DFT results

| compound | system | theory | remark | Si 2p core-level shift relative to the same atom in the defect-free structure [eV] |
|---|---|---|---|---|
| Si(111) with an overlayer of SiO₂ | Si atom (bonded to 3 O at 1.61 to 1.66 Å and 1 Si at 2.55 Å; 1.4 Å from the defect's centre; 2.8 Å into the amorphous SiO2 from the interface) at an O vacancy (charge 0; 3.8 Å into the amorphous SiO2 from the interface) in a stack | r2SCAN ΔSCF on HSE06 geometries | atoms' shifts narrowly missed their lab check; one small model of the interface; the frozen core made Si's shifts 12% too large in test molecules | -0.59 |